Calculated properties

According to RPBE, the Al-on-Rh point defect in the 52.2° asymmetric (3 -4 0)//(2 -11 10) Σ75 grain boundary of RhAl (CsCl structure) (lowest-energy configuration found, 6.01 antisites/nm²) (remark: not checked against measurements) has a segregation energy from a substitutional site in bulk RhAl (negative if bound) (mean per antisite atom) of -1.74 eV.